Simulation summary

According to PBE+D3(BJ), a two-dimensional structure of S2Se2SnZr (space group Pm) (3 monolayers) (remark: doubtful) has a vacuum work function of 6.01 eV.